SnSi3 [No. 115], +2% biaxial strain in the (110) plane, other dimensions held
functional: GW (G₀W₀@PBE)
calculated bandgap energy: 0.5 eV